Simulation summary

When Sr₆CoRh₃ [P6₃/mcm] is calculated with DFT-r2SCAN, the largest atom-resolved magnetic moment is 2.21 μB, the spontaneous magnetization is 0.00 T, the absolute spin polarisation at the Fermi level is 0.00 % and the energy of the lowest non-ferromagnetic order relative to the ferromagnetic state is -16 meV per magnetic atom.